compound; space group; theory; calculated E_gap [eV]
Ag2SnSSe2; Cmc21; SOGGA; 0.0